Calculated properties

Compound, Symmetry, Functional, Shear modulus (Hill average) [GPa], Young's modulus (Hill average) [GPa], Energy relative to the C2/c structure [meV/atom], Poisson's ratio (Hill average), Longitudinal speed of sound in a polycrystal [km/s], Transverse speed of sound in a polycrystal [km/s]
Mg2Al, P21/m, SevenNet-l3i5 (machine-learned potential), 8.83, 24.68, -6.21, 0.397, 5.082, 2.099